Computed values

We ran DD-r2SCANH+SOC on In₂GaAl₂P₅ (space group I4̄m2) and found that its computed smallest direct gap is 2.375 eV.

We ran HSE06 hybrid DFT on Na₃Ag₃Sb₂ (space group R3̄m) (+1% strain applied along the [0001] axis) and found that its computed smallest direct gap is 1.083 eV, its energy relative to the unstrained cell is 0.311 meV/atom and its uniaxial stress, positive in tension is 0.374 GPa.